α-Al2O3 (R-3c), Y on Al's site next to a vacancy of Al, in its lowest form at each charge; HSE (remark: not checked against measurements); change in defect formation energy at -1.5% volumetric strain under hydrostatic deformation, charge state -1, Fermi level at the VBM: 383 meV; change in defect formation energy at +1.5% volumetric strain under hydrostatic deformation, charge state -1, Fermi level at the VBM: -397 meV; strain-induced shift in formation energy under -2% in-plane biaxial strain on (001), q = -1, EF = E_VBM: 400 meV; strain-induced shift in formation energy under +2% in-plane biaxial strain on (001), q = -1, EF = E_VBM: -793 meV; strain-induced shift in formation energy for the lowest-energy defect orientation, uniaxial stress along [100], -1% strain, q = -1, EF = E_VBM: -15 meV; strain-induced shift in formation energy for the lowest-energy defect orientation, uniaxial stress along [100], +1% strain, q = -1, EF = E_VBM: -217 meV
monoclinic HfO2 (P21/c), Sc on Hf's site next to interstitial H, in its lowest form at each charge; HSE (remark: not checked against measurements); ΔEf (q = 0) at a hydrostatic volume change ΔV/V0 = -1.5%: -2 meV; ΔEf (q = 0) at a hydrostatic volume change ΔV/V0 = +1.5%: -6 meV; change in defect formation energy at -2% biaxial strain in the (001) plane for charge state 0: 96 meV; change in defect formation energy at +2% biaxial strain in the (001) plane for charge state 0: -86 meV; change in defect formation energy at -1% strain under uniaxial stress along [100], charge state 0: 17 meV; change in defect formation energy at +1% strain under uniaxial stress along [100], charge state 0: -21 meV